formula & space group & system & method & remark & result \\
\hline
monoclinic hafnium oxide & P2$_{1}$/c, no. 14 & pair made of a zirconium-for-hafnium substitution and copper in an interstitial position, charge 0, spin 1/2, about C1 symmetry, nucleus: Zr with 7 O at 2.10 to 2.32 Å and 1 Cu at 2.55 Å, part of the defect and with the most spin & DD-PBE0 on HSE06 geometries & hardly checked against measurements for such a metal; this charge is never the stable one; much of the isotropic part may be the PAW potential's error; the isotropic part is numerically unsure by about 3 MHz; the orbital term is left out, and may be large; the isotropic part lacks core polarization & ⁹¹Zr Fermi contact term A$_{iso}$ 15.1 MHz \\
Lu dopant on the Hf site at the 180° (010) domain wall in orthorhombic Pca2_1 Hf$_{0.5}$Zr$_{0.5}$O$_{2}$ & - & tetragonal distortion in antiphase across a Pbca-like boundary, polar layers not offset, cation planes alternating along the c axis, net charge -1, defect at nonpolar parent coordinates (0, 0, 0), 53 Å² of boundary per defect, boundary motion with O traversing the cation plane & HSE06 on r²SCAN+rVV10 geometries & not checked against measurements; uncorrected for its images' field, which can attract the wall & energy barrier for the domain wall to step through the defect in the easier direction 0.966 eV; E$_{b}$ (wall step through the defect, harder direction) 0.983 eV; highest overall energy barrier for domain-wall motion past the defect in the easier direction 0.966 eV; overall activation energy for the domain wall to cross the defect, harder direction 0.983 eV \\
pristine rhodium (111) substrate & - & C atom (in CH3; bonded to 3 H, and to Rh of the surface) of the adsorbed product of the step SiMe3* → SiMe2* + Me* (earlier: SiMe3(NMe2) dissociates at its bond to NMe2), adsorption density 1.01 nm⁻² & RPBE ΔSCF on r²SCAN+rVV10 geometries & its lab check passed, but had no case like this; the product may have lower forms & C 1s core-level binding energy relative to E$_{F}$ (calibrated against one experimental peak) 282.92 eV \\
reaction Ni(CH2CHCH2)(Cp)* → Ni(Cp)* + CH2CHCH2* on Al/Ni-terminated NiAl(110) precovered with 2.1 CH3CH(CH2)CH3 per nm² & - & surface cell area 0.94 nm² & harmonic transition-state theory on optB88-vdW//rev-vdW-DF2 & the same calculation in rev-vdW-DF2 missed its lab check on clean surfaces' barriers; the path may rise further; only an estimate, as no saddle converged; may be too fast, as any rise to the separated fragments isn't counted & log10 of the rate constant of the forward reaction in s⁻¹ at 200 °C 4.9; log10 of the rate constant of the forward reaction in s⁻¹ at 300 °C 6.2; log10 of the rate constant of the forward reaction in s⁻¹ at 400 °C 7.0; log10 of the reactive uptake coefficient at 300 °C, excluding site blocking by the layer -3.5 \\
wurtzite AlN & P63mc & Ca on Al's site next to Zr on Al's site, charge 0, atom: Ca with 4 N at 2.19 to 2.23 Å, part of the defect & HSE06 ΔSCF on r²SCAN geometries & such values missed their lab check, which had only other elements & Ca 2p XPS chemical shift vs. Ca on the Al site (q = -1) 0.65 eV \\
GaP & F-43m & recoiling P atom, bonded to 4 Ga, 144-atom cell at 0 K, kicked about 3° off [-1-1-1], 3° from pointing at a bonded neighbour, on a line that passes 0.1 Å from the Ga atom 2.4 Å ahead, one trajectory after a recoil of 14.3 eV & HSE06 on r²SCAN geometries & not checked against measurements & excess energy of the relaxed damaged cell over the undamaged cell 6.54 eV \\
3C-SiC & F-43m & Al on Si's site next to C on Si's site, 3C polytype, charge 0, spin 1/2, about Cs symmetry, nucleus: Si with 4 C at 1.88 to 1.93 Å, 3.31 Å from the atom with the most spin, mean of 2 alike & DD-PBE0 on HSE06 geometries & - & ∫(ρ↑ − ρ↓) dV over the atom's Voronoi cell -0.001 electrons \\
β-ZrF$_{4}$ (-111) facet & - & reaction Zr(NH3)* + NH3(g) → Zr(NH3)2* at a top Zr atom (originally bonded to 6 F), 1.80 nm² surface cell & RPBE//r²SCAN+rVV10 & not checked against measurements; a state may be metastable & energy change on ligand uptake -0.26 eV \\
a-InGaZnO (In:Ga:Zn = 2:1:1) & - & Ga atom (bonded to 5 O; 2.54 Å from the defect) at interstitial H (charge -1; as a hydroxyl; nearest metals In at 2.4 Å, Ga at 2.5 Å, In at 2.8 Å, In at 2.8 Å and In at 3.2 Å) & HSE06 on r²SCAN geometries & such values missed their lab check; a learned potential made the glass; it may ionize in a larger cell; metals trap two of the electrons, and in HSE06 such forms are almost never as stable as charge +1; includes a lasting rearrangement of the glass & ⁷¹Ga C_Q -23.0 MHz \\
InGaZnO4 (R3m) with Sn on 6.25% of the Zn sites (7.7×10²⁰ cm⁻³) & - & crystal with Ga and Zn in separate layers, periodic array of neutral dopants, at the undoped r2SCAN lattice, no spin-orbit coupling & LAK on r²SCAN geometries & not checked against measurements & zone-folding-corrected Fermi velocity ratio v$_{F}$(doped)/v$_{F}$(undoped band) 0.99; Bloch character of the unfolded band at the Fermi energy 78 %; relative Sn weight in the band's Fermi-surface states 4.8 %; contribution of the replaced host atom to the band at the Fermi surface before doping 0.5 % \\
Ni(CH$_{2}$CHCH$_{2}$)$_{2}$ on Ni-terminated δ-Ni$_{2}$Si(100) (b < a < c setting) with 5.7 Cl nm⁻² preadsorbed & - & surface cell area 1.05 nm² & RPBE//rev-vdW-DF2 & the same calculation in rev-vdW-DF2 missed its lab check on clean surfaces; it binds differently on the clean surface & ΔE$_{ads}$ relative to the clean surface (positive = weaker adsorption) 1.95 eV \\
amorphous Ga-Zn-O with Ga:Zn = 2:1 & - & O atom (neighbours Ga at 1.97 Å (which has 4 O), Zn at 1.97 Å (4 O), Zn at 2.10 Å (4 O), Zn at 2.11 Å (4 O); 3.89 Å from the defect) at an O vacancy (charge 0; the missing O was bonded to 3 Ga; nearest metals Ga at 1.6 Å, Ga at 1.7 Å, Zn at 3.4 Å, Zn at 3.4 Å and Ga at 3.5 Å), spectral broadening 1 eV, measured ZnO peak used as the energy calibration standard & r²SCAN with a full core hole & such values missed their lab check; a learned potential made the glass; includes a lasting rearrangement of the glass & leading-edge position of the O K-edge XAS at σ$_{abs}$ = 0.25 Mb 532.49 eV; centre of gravity of the oxygen K-edge X-ray absorption spectrum over 528–548 eV 538.42 eV; oxygen K-edge absorption peak energy (1st of 2 peaks) 534.1 eV; O K-edge absorption peak energy (2nd of 2 peaks) 545.5 eV \\